DFT results

Calculations on NbPt5 (P2/m) with DFT (PBEsol) yield an electronic density of states near the Fermi level (within about 0.4 eV) of 0.782 states/eV per atom. Calculations on Cr2Ni (Fd-3m) (on the lattice of Cr2Ir) with r2SCAN meta-GGA yield a calculated energy band gap of 0.0 eV.